At the r²SCAN+rVV10 level, the etch step (*N)SiF3 + HCl(g) → *NH + SiClF3(g) (HCl breaking the last Si-N back bond; once the site has reacted with 2 HF; the site also has a dative bond to *NH2) on amorphous Si3N4 with NH2 and NH surface densities of 4.3 and 4.3 nm⁻² (Si site, nearest neighbors before the step: F 1.61 Å, F 1.61 Å, F 1.63 Å, N 1.73 Å, N 2.15 Å, bond broken: 1.73 Å, cell area: 1.16 nm²) (remark: its edge-sharing tetrahedra may be unusually reactive; one patch of a glass that a learned potential made; one site of one small amorphous model; the surface is metastable, as it has a lower form) shows a N–H distance of the newly created bond at the product geometry of 1.02 Å. At the r²SCAN+rVV10 level, the etch step *NH + HCl(g) → Cl (on 2 Mo) + *NH-H (HCl splitting its H-Cl bond; once the site has reacted with 1 HCl) on β-Mo2N (001), clean surface (1.44 nm² surface cell) (remark: r2SCAN+rVV10's magnetism here may be an artefact; the surface is metastable, as it has a lower form) shows an equilibrium length of the newly formed N-H bond in the optimized product structure of 1.02 Å.